Computed values

Within GGA-PBEsol, perovskite SrTiO3 with 1 Hf for Ti in 4 formula units ((111) film at -2% biaxial strain, space group P1, pseudocubic axes a ≤ b ≤ c) (remark: the same calculation in r2SCAN+rVV10 missed its lab check; for one orientation of the dopants; the cell is polar, so this may be a frozen ferroelectric's response; r2SCAN+rVV10 missed a lab check of how strain shifts anatase's soft mode; omits the quantum motion that keeps real SrTiO3 non-polar) is found to have a soft-mode frequency along a of 48 cm-1, a soft-mode frequency along b of 48 cm-1, a soft-mode frequency along c of 199 cm-1, a soft-mode share of the ionic permittivity along a of 0.64, a soft-mode share of the ionic permittivity along b of 0.68 and a soft-mode share of the ionic permittivity along c of 0.45.
TiO$_{2}$ in the rutile structure ((110) film strained 50% of the way to the lattice of RhO2, space group Cmm2, the ideal rutile cell's axes a ≤ b) was studied in GGA-PBEsol (remark: the same calculation in r2SCAN+rVV10 missed its lab check; functionals disagree on how polar it is; the cell is polar, so this may be a frozen ferroelectric's response; r2SCAN+rVV10 missed a lab check of how strain shifts anatase's soft mode; undoped rutile TiO2 comes out much too soft), where its soft-mode frequency along a equals 105 cm-1, its soft-mode frequency along b equals 105 cm-1, its soft-mode frequency along c equals 116 cm-1, its soft-mode share of the ionic permittivity along a equals 0.66, its soft-mode share of the ionic permittivity along b equals 0.66 and its soft-mode share of the ionic permittivity along c equals 0.27.
rutile-phase TiO$_{2}$ containing 4 Ga and 4 Ta in place of Ti atoms per 8 formula units (most stable configuration found, fully relaxed, P$\bar{4}$21m symmetry, ideal rutile axes, a ≤ b) was studied in LDA (remark: the same calculation in r2SCAN+rVV10 missed its lab check; undoped rutile TiO2 comes out much too soft), where its soft-mode frequency along a equals 99 cm-1, its soft-mode frequency along b equals 99 cm-1, its soft-mode frequency along c equals 292 cm-1, its soft-mode share of the ionic permittivity along a equals 0.21, its soft-mode share of the ionic permittivity along b equals 0.21 and its soft-mode share of the ionic permittivity along c equals 0.28.
Within r2SCAN+rVV10, rs-MgO (16-f.u. supercell, 8 Mg replaced with Sr) (stress-free P1 structure, one SQS configuration, axes of the pseudocubic cell with a ≤ b ≤ c) (remark: this method missed its lab check) is found to have a soft-mode frequency along a of 224 cm-1, a soft-mode frequency along b of 100 cm-1, a soft-mode frequency along c of 92 cm-1, a soft-mode share of the ionic permittivity along a of 0.14, a soft-mode share of the ionic permittivity along b of 0.11 and a soft-mode share of the ionic permittivity along c of 0.06.
Within LDA, rutile TiO$_{2}$ with 1 Mg_Ti and 1 V_O per 8-f.u. cell ((110) film commensurately strained to a MoO$_{2}$ substrate, minimum-energy configuration among those examined, P1, ideal rutile axes ordered a ≤ b) (remark: the same calculation in r2SCAN+rVV10 missed its lab check; for one orientation of the dopants; the cell is polar, so this may be a frozen ferroelectric's response; r2SCAN+rVV10 missed a lab check of how strain shifts anatase's soft mode; undoped rutile TiO2 comes out much too soft) is found to have a soft-mode frequency along a of 117 cm-1, a soft-mode frequency along b of 117 cm-1, a soft-mode frequency along c of 156 cm-1, a soft-mode share of the ionic permittivity along a of 0.15, a soft-mode share of the ionic permittivity along b of 0.15 and a soft-mode share of the ionic permittivity along c of 0.22.
Within LDA, anatase TiO$_{2}$:Ga,H (2 Ga replacing Ti, 2 interstitial H, 8-formula-unit cell) (lowest-energy config. found, stress σ = 0, s.g. P21, ideal anatase axes a ≤ b) (remark: the same calculation in r2SCAN+rVV10 missed its lab check) is found to have a soft-mode frequency along a of 256 cm-1, a soft-mode frequency along b of 256 cm-1, a soft-mode frequency along c of 308 cm-1, a soft-mode share of the ionic permittivity along a of 0.17, a soft-mode share of the ionic permittivity along b of 0.17 and a soft-mode share of the ionic permittivity along c of 0.19.
Within LDA, the perovskite compound BaCeO$_{3}$ (Pnma phase, no external stress, a ≤ b ≤ c in pseudocubic notation) (remark: the same calculation in r2SCAN+rVV10 missed its lab check) is found to have a soft-mode frequency along a of 92 cm-1, a soft-mode frequency along b of 113 cm-1, a soft-mode frequency along c of 113 cm-1, a soft-mode share of the ionic permittivity along a of 0.10, a soft-mode share of the ionic permittivity along b of 0.15 and a soft-mode share of the ionic permittivity along c of 0.15.
Within r2SCAN+rVV10, a (110) superlattice composed of the perovskites SrTiO$_{3}$ and CaHfO$_{3}$ (1 and 1 cation planes in turn, stress-free, space group Ccc2, pseudocubic axes a ≤ b) (remark: this method missed its lab check; the cell is polar, so this may be a frozen ferroelectric's response; omits the quantum motion that keeps real SrTiO3 non-polar) is found to have a soft-mode frequency along a of 100 cm-1, a soft-mode frequency along b of 100 cm-1, a soft-mode frequency along c of 174 cm-1, a soft-mode share of the ionic permittivity along a of 0.12, a soft-mode share of the ionic permittivity along b of 0.12 and a soft-mode share of the ionic permittivity along c of 0.10.
anatase TiO2 with 1 Hf for Ti in 8 formula units ((101) film at +2% biaxial strain, space group P1, the ideal anatase cell's axes) was studied in LDA (remark: the same calculation in r2SCAN+rVV10 missed its lab check; the cell is polar, so this may be a frozen ferroelectric's response; r2SCAN+rVV10 missed a lab check of how strain shifts anatase's soft mode), where its soft-mode frequency along a equals 122 cm-1, its soft-mode frequency along b equals 26 cm-1, its soft-mode frequency along c equals 288 cm-1, its soft-mode share of the ionic permittivity along a equals 0.13, its soft-mode share of the ionic permittivity along b equals 0.64 and its soft-mode share of the ionic permittivity along c equals 0.25.
Within r2SCAN+rVV10, rutile TiO$_{2}$ with 1 Ti replaced by Zr in a supercell of 8 formula units (epitaxial (001) film, 0% misfit strain, C2/m phase, ideal rutile frame with a ≤ b) (remark: this method missed its lab check; r2SCAN+rVV10 missed a lab check of how strain shifts anatase's soft mode; undoped rutile TiO2 comes out much too soft) is found to have a soft-mode frequency along a of 54 cm-1, a soft-mode frequency along b of 54 cm-1, a soft-mode frequency along c of 79 cm-1, a soft-mode share of the ionic permittivity along a of 0.26, a soft-mode share of the ionic permittivity along b of 0.26 and a soft-mode share of the ionic permittivity along c of 0.58.
Sn-doped CaTiO$_{3}$ perovskite (5 Sn replacing Ti per 8 f.u.) (stress-free P1 structure, one SQS configuration, axes of the pseudocubic cell with a ≤ b ≤ c) was studied in GGA-PBEsol (remark: the same calculation in r2SCAN+rVV10 missed its lab check), where its soft-mode frequency along a equals 119 cm-1, its soft-mode frequency along b equals 203 cm-1, its soft-mode frequency along c equals 270 cm-1, its soft-mode share of the ionic permittivity along a equals 0.14, its soft-mode share of the ionic permittivity along b equals 0.10 and its soft-mode share of the ionic permittivity along c equals 0.16.
Within GGA-PBEsol, a superlattice built from repeated rutile TiO$_{2}$/SnO$_{2}$ (100) bilayers (cation planes per layer: 3/3, stress: 0, space group: P2, axes: ideal rutile) (remark: the same calculation in r2SCAN+rVV10 missed its lab check; the cell is polar, so this may be a frozen ferroelectric's response; undoped rutile TiO2 comes out much too soft) is found to have a soft-mode frequency along a of 233 cm-1, a soft-mode frequency along b of 203 cm-1, a soft-mode frequency along c of 230 cm-1, a soft-mode share of the ionic permittivity along a of 0.55, a soft-mode share of the ionic permittivity along b of 0.78 and a soft-mode share of the ionic permittivity along c of 0.17.
Within r2SCAN+rVV10, a (001) superlattice of anatase TiO2 and HfO2 (3 and 1 cation planes in turn, stress-free, space group C2, the ideal anatase cell's axes a ≤ b) (remark: this method missed its lab check; functionals disagree on whether it's polar; the cell is polar, so this may be a frozen ferroelectric's response; its symmetry isn't settled) is found to have a soft-mode frequency along a of 103 cm-1, a soft-mode frequency along b of 103 cm-1, a soft-mode frequency along c of 103 cm-1, a soft-mode share of the ionic permittivity along a of 0.11, a soft-mode share of the ionic permittivity along b of 0.11 and a soft-mode share of the ionic permittivity along c of 0.12.
a (110)-oriented rock-salt SrO/BaO superlattice (3 and 1 cation planes in turn, stress-free, space group Pmmm, pseudocubic axes a ≤ b) was studied in r2SCAN+rVV10 (remark: this method missed its lab check), where its soft-mode frequency along a equals 68 cm-1, its soft-mode frequency along b equals 68 cm-1, its soft-mode frequency along c equals 154 cm-1, its soft-mode share of the ionic permittivity along a equals 0.22, its soft-mode share of the ionic permittivity along b equals 0.22 and its soft-mode share of the ionic permittivity along c equals 0.65.
Ba-doped SrTiO$_{3}$ perovskite (3 Ba replacing Sr per 4 f.u.) (lowest arrangement found, (111) film at +2% biaxial strain, space group Pm, pseudocubic axes a ≤ b ≤ c) was studied in GGA-PBEsol (remark: the same calculation in r2SCAN+rVV10 missed its lab check; for one orientation of the dopants; the cell is polar, so this may be a frozen ferroelectric's response; r2SCAN+rVV10 missed a lab check of how strain shifts anatase's soft mode; omits the quantum motion that keeps real SrTiO3 non-polar), where its soft-mode frequency along a equals 148 cm-1, its soft-mode frequency along b equals 231 cm-1, its soft-mode frequency along c equals 231 cm-1, its soft-mode share of the ionic permittivity along a equals 0.16, its soft-mode share of the ionic permittivity along b equals 0.36 and its soft-mode share of the ionic permittivity along c equals 0.36.
rutile-phase TiO$_{2}$ containing 2 Sc and 1 Mo in place of Ti atoms per 8 formula units (stress-free Imm2 phase, lowest-energy configuration sampled, parent rutile axes ordered a ≤ b) was studied in LDA (remark: the same calculation in r2SCAN+rVV10 missed its lab check; the cell is polar, so this may be a frozen ferroelectric's response; undoped rutile TiO2 comes out much too soft), where its soft-mode frequency along a equals 99 cm-1, its soft-mode frequency along b equals 99 cm-1, its soft-mode frequency along c equals 99 cm-1, its soft-mode share of the ionic permittivity along a equals 0.17, its soft-mode share of the ionic permittivity along b equals 0.17 and its soft-mode share of the ionic permittivity along c equals 0.23.
Within LDA, perovskite SrHfO3 ((001) film at +1% biaxial strain, space group Pnma, pseudocubic axes a ≤ b) (remark: the same calculation in r2SCAN+rVV10 missed its lab check; r2SCAN+rVV10 missed a lab check of how strain shifts anatase's soft mode) is found to have a soft-mode frequency along a of 133 cm-1, a soft-mode frequency along b of 133 cm-1, a soft-mode frequency along c of 125 cm-1, a soft-mode share of the ionic permittivity along a of 0.15, a soft-mode share of the ionic permittivity along b of 0.15 and a soft-mode share of the ionic permittivity along c of 0.27.
Within LDA, rutile TiO2 with 2 Al for Ti and 1 Mo for Ti in 8 formula units (lowest arrangement found, stress-free, space group Imm2, the ideal rutile cell's axes a ≤ b) (remark: the same calculation in r2SCAN+rVV10 missed its lab check; the cell is polar, so this may be a frozen ferroelectric's response; undoped rutile TiO2 comes out much too soft) is found to have a soft-mode frequency along a of 203 cm-1, a soft-mode frequency along b of 203 cm-1, a soft-mode frequency along c of 204 cm-1, a soft-mode share of the ionic permittivity along a of 0.18, a soft-mode share of the ionic permittivity along b of 0.18 and a soft-mode share of the ionic permittivity along c of 0.30.
Within r2SCAN+rVV10, Zr-doped SrTiO$_{3}$ perovskite (1 Zr replacing Ti per 8 f.u.) (stress-free, space group R3, pseudocubic axes a ≤ b ≤ c) (remark: this method missed its lab check; the cell is polar, so this may be a frozen ferroelectric's response; omits the quantum motion that keeps real SrTiO3 non-polar) is found to have a soft-mode frequency along a of 61 cm-1, a soft-mode frequency along b of 61 cm-1, a soft-mode frequency along c of 61 cm-1, a soft-mode share of the ionic permittivity along a of 0.10, a soft-mode share of the ionic permittivity along b of 0.10 and a soft-mode share of the ionic permittivity along c of 0.10.
rutile TiO$_{2}$ with 2 Al_Ti and 1 V_O per 8-f.u. cell (lowest arrangement found, (101) film at 0% biaxial strain, space group Cm, the ideal rutile cell's axes) was studied in LDA (remark: the same calculation in r2SCAN+rVV10 missed its lab check; r2SCAN+rVV10 missed a lab check of how strain shifts anatase's soft mode; undoped rutile TiO2 comes out much too soft), where its soft-mode frequency along a equals 272 cm-1, its soft-mode frequency along b equals 272 cm-1, its soft-mode frequency along c equals 126 cm-1, its soft-mode share of the ionic permittivity along a equals 0.11, its soft-mode share of the ionic permittivity along b equals 0.11 and its soft-mode share of the ionic permittivity along c equals 0.13.
Within r2SCAN+rVV10, perovskite LaAlO3 ((001) film at 0% biaxial strain, space group C2/c, pseudocubic axes a ≤ b) (remark: this method missed its lab check; its symmetry isn't settled; r2SCAN+rVV10 missed a lab check of how strain shifts anatase's soft mode) is found to have a soft-mode frequency along a of 169 cm-1, a soft-mode frequency along b of 169 cm-1, a soft-mode frequency along c of 169 cm-1, a soft-mode share of the ionic permittivity along a of 0.31, a soft-mode share of the ionic permittivity along b of 0.31 and a soft-mode share of the ionic permittivity along c of 0.27.
Within GGA-PBEsol, Hf-doped SrTiO$_{3}$ perovskite (1 Hf replacing Ti per 8 f.u.) (stress-free, space group R3, pseudocubic axes a ≤ b ≤ c) (remark: the same calculation in r2SCAN+rVV10 missed its lab check; the cell is polar, so this may be a frozen ferroelectric's response; omits the quantum motion that keeps real SrTiO3 non-polar) is found to have a soft-mode frequency along a of 147 cm-1, a soft-mode frequency along b of 147 cm-1, a soft-mode frequency along c of 147 cm-1, a soft-mode share of the ionic permittivity along a of 0.18, a soft-mode share of the ionic permittivity along b of 0.18 and a soft-mode share of the ionic permittivity along c of 0.18.
Within GGA-PBEsol, the perovskite compound KTaO$_{3}$ ((001) film, biaxial ε$_{∥}$ = +3%, SG Amm2, pc axes a ≤ b) (remark: the same calculation in r2SCAN+rVV10 missed its lab check; r2SCAN+rVV10 missed a lab check of how strain shifts anatase's soft mode; the soft mode is very sensitive to the pseudopotentials) is found to have a soft-mode frequency along a of 223 cm-1, a soft-mode frequency along b of 223 cm-1, a soft-mode frequency along c of 221 cm-1, a soft-mode share of the ionic permittivity along a of 0.39, a soft-mode share of the ionic permittivity along b of 0.39 and a soft-mode share of the ionic permittivity along c of 0.88.
a superlattice built from repeated rutile TiO$_{2}$/HfO$_{2}$ (100) bilayers (repeated bilayer of 2 and 2 cation planes, free of stress, Pc, expressed in the ideal rutile basis) was studied in GGA-PBEsol (remark: the same calculation in r2SCAN+rVV10 missed its lab check; the cell is polar, so this may be a frozen ferroelectric's response; undoped rutile TiO2 comes out much too soft), where its soft-mode frequency along a equals 177 cm-1, its soft-mode frequency along b equals 180 cm-1, its soft-mode frequency along c equals 160 cm-1, its soft-mode share of the ionic permittivity along a equals 0.21, its soft-mode share of the ionic permittivity along b equals 0.38 and its soft-mode share of the ionic permittivity along c equals 0.12.
Within GGA-PBEsol, rutile TiO2 with 1 Si for Ti in 8 formula units ((101) film clamped to the lattice of RuO2, space group P-1, the ideal rutile cell's axes) (remark: the same calculation in r2SCAN+rVV10 missed its lab check; r2SCAN+rVV10 missed a lab check of how strain shifts anatase's soft mode; undoped rutile TiO2 comes out much too soft) is found to have a soft-mode frequency along a of 78 cm-1, a soft-mode frequency along b of 78 cm-1, a soft-mode frequency along c of 116 cm-1, a soft-mode share of the ionic permittivity along a of 0.12, a soft-mode share of the ionic permittivity along b of 0.11 and a soft-mode share of the ionic permittivity along c of 0.44.
anatase TiO$_{2}$:Be,H (1 Be replacing Ti, 2 interstitial H, 8-formula-unit cell) (lowest-energy config. found, stress σ = 0, s.g. P1, ideal anatase axes a ≤ b) was studied in GGA-PBEsol (remark: the same calculation in r2SCAN+rVV10 missed its lab check), where its soft-mode frequency along a equals 232 cm-1, its soft-mode frequency along b equals 146 cm-1, its soft-mode frequency along c equals 277 cm-1, its soft-mode share of the ionic permittivity along a equals 0.11, its soft-mode share of the ionic permittivity along b equals 0.11 and its soft-mode share of the ionic permittivity along c equals 0.18.
Within LDA, perovskite SrTiO3 with 1 Ba for Sr in 4 formula units ((001) film at -3% biaxial strain, space group Cmm2, pseudocubic axes a ≤ b) (remark: the same calculation in r2SCAN+rVV10 missed its lab check; for one orientation of the dopants; the cell is polar, so this may be a frozen ferroelectric's response; r2SCAN+rVV10 missed a lab check of how strain shifts anatase's soft mode; omits the quantum motion that keeps real SrTiO3 non-polar) is found to have a soft-mode frequency along a of 185 cm-1, a soft-mode frequency along b of 99 cm-1, a soft-mode frequency along c of 113 cm-1, a soft-mode share of the ionic permittivity along a of 0.14, a soft-mode share of the ionic permittivity along b of 0.19 and a soft-mode share of the ionic permittivity along c of 0.17.
TiO$_{2}$ in the rutile structure ((111) film, in-plane lattice parameters shifted 50% of the way to those of IrO$_{2}$, space group C2/m, axes a ≤ b as in the ideal rutile cell) was studied in LDA (remark: the same calculation in r2SCAN+rVV10 missed its lab check; its symmetry isn't settled; r2SCAN+rVV10 missed a lab check of how strain shifts anatase's soft mode; undoped rutile TiO2 comes out much too soft), where its soft-mode frequency along a equals 67 cm-1, its soft-mode frequency along b equals 67 cm-1, its soft-mode frequency along c equals 67 cm-1, its soft-mode share of the ionic permittivity along a equals 0.18, its soft-mode share of the ionic permittivity along b equals 0.18 and its soft-mode share of the ionic permittivity along c equals 0.59.
Within r2SCAN+rVV10, the perovskite compound GdScO$_{3}$ (coherently strained (001) film, biaxial ε$_{∥}$ = +1%, P21/m symmetry, referred to pseudocubic axes with b ≥ a) (remark: this method missed its lab check; r2SCAN+rVV10 missed a lab check of how strain shifts anatase's soft mode) is found to have a soft-mode frequency along a of 170 cm-1, a soft-mode frequency along b of 126 cm-1, a soft-mode frequency along c of 170 cm-1, a soft-mode share of the ionic permittivity along a of 0.29, a soft-mode share of the ionic permittivity along b of 0.58 and a soft-mode share of the ionic permittivity along c of 0.24.
Within GGA-PBEsol, perovskite-type SrTiO$_{3}$ in which lanthanum replaces 1 of the strontium atoms and aluminum replaces 1 of the titanium atoms in 4 formula units (lowest arrangement found, (001) film clamped to the lattice of LaNiO3, space group P2, pseudocubic axes a ≤ b) (remark: the same calculation in r2SCAN+rVV10 missed its lab check; for one orientation of the dopants; r2SCAN+rVV10 missed a lab check of how strain shifts anatase's soft mode; omits the quantum motion that keeps real SrTiO3 non-polar) is found to have a soft-mode frequency along a of 99 cm-1, a soft-mode frequency along b of 65 cm-1, a soft-mode frequency along c of 138 cm-1, a soft-mode share of the ionic permittivity along a of 0.11, a soft-mode share of the ionic permittivity along b of 0.15 and a soft-mode share of the ionic permittivity along c of 0.69.
Within r2SCAN+rVV10, rocksalt-structured MgO (biaxially strained (111) film, ε = +1%, space group R$\bar{3}$m, pseudo-cubic frame with a ≤ b ≤ c) (remark: this method missed its lab check; r2SCAN+rVV10 missed a lab check of how strain shifts anatase's soft mode) is found to have a soft-mode frequency along a of 396 cm-1, a soft-mode frequency along b of 396 cm-1, a soft-mode frequency along c of 396 cm-1, a soft-mode share of the ionic permittivity along a of 0.33, a soft-mode share of the ionic permittivity along b of 0.33 and a soft-mode share of the ionic permittivity along c of 0.33.
the anatase polymorph of TiO$_{2}$ ((101) film, -0.5% epitaxial strain, C2/m phase, ideal anatase axes) was studied in r2SCAN+rVV10 (remark: this method missed its lab check; r2SCAN+rVV10 missed a lab check of how strain shifts anatase's soft mode), where its soft-mode frequency along a equals 233 cm-1, its soft-mode frequency along b equals 251 cm-1, its soft-mode frequency along c equals 344 cm-1, its soft-mode share of the ionic permittivity along a equals 0.83, its soft-mode share of the ionic permittivity along b equals 0.78 and its soft-mode share of the ionic permittivity along c equals 1.